Simulation summary

ruthenium aluminum boride (RuAl2B6) (space group R-3m, No. 166), neutral B-on-Al antisite (B_Al), pure-element reservoirs, 36-atom supercell; GGA-PBEsol (remark: doubtful: it includes the strain energy of another functional's geometry); E_f 0.57 eV
polar orthorhombic hafnium oxide (space group Pca2_1, No. 29), neutral O self-interstitial (O_i), 24-atom supercell, Hf-rich conditions; BLYP (remark: doubtful: it includes the strain energy of another functional's geometry); E_f 8.08 eV
HfTaC2 (space group R-3m), neutral Ta vacancy, 28-atom cell, from the pure elements; GGA-PBEsol (remark: doubtful: it includes the strain energy of another functional's geometry); E_f 6.65 eV
indium scandium oxide (InScO3) (space group R32, No. 155), neutral vacant Sc site (Va_Sc), pure-element reservoirs, 40-atom supercell; MACE-MPA-0+D3(BJ) (machine-learned potential); E_f 12.90 eV
L21 Ni2ZnGe, neutral vacant Ge site (Va_Ge), pure-element reservoirs, 32-atom supercell; PET-OMat-S (machine-learned potential); E_f 1.42 eV
Be3CS (space group P3m1, No. 156), neutral vacant Be site (Va_Be) (6-fold site), (0001) biaxial strain ε = -1.2% (indexed on the ordered crystal's axes), 35 atoms per cell, elemental reference states; PBE+D3 (remark: doubtful: it includes the strain energy of another functional's geometry); E_f 1.74 eV
W3MoGeSi7 (space group Pm, No. 6), neutral vacant Si site (Va_Si) (site 6 of 7), pure-element reservoirs, 24-atom supercell; GGA-PBEsol; E_f 3.09 eV
indium aluminum antimonide (In2AlSb3) (space group P3m1, No. 156), neutral vacant Al site (Va_Al), pure-element reservoirs, 24-atom supercell; PET-OMat-S (machine-learned potential); E_f 2.07 eV
tetragonal gamma-lithium aluminate, neutral vacant O site (Va_O), pure-element reservoirs, 32-atom supercell; GGA-PBEsol; E_f 6.34 eV
InSb (indium antimonide), neutral In-on-Sb antisite (In_Sb), 32-atom supercell, Sb-rich conditions; GGA-PBEsol (remark: doubtful: it includes the strain energy of another functional's geometry); E_f 1.28 eV
sudovikovite (platinum diselenide), neutral Li at an interstitial site (Li_i), biaxially strained by +2.4% in the (0001) plane, supercell of 27 atoms, selenium-rich; PET-OMAD-S (machine-learned potential) (remark: doubtful: it includes the strain energy of another functional's geometry); E_f -1.14 eV
ordered Mg0.5Zn0.5Te (space group R3m, No. 160), neutral Te-on-Zn antisite (Te_Zn) (site 2 of 2), pure-element reservoirs, 32-atom supercell; optB88-vdW (remark: doubtful: it includes the strain energy of another functional's geometry); E_f 2.58 eV